Calculated properties

Within r²SCAN, Mg4SnSiO8 [P3m1] (-1% uniaxial strain parallel to [1-100]) is found to have a mean electron mass of 0.45 m_e.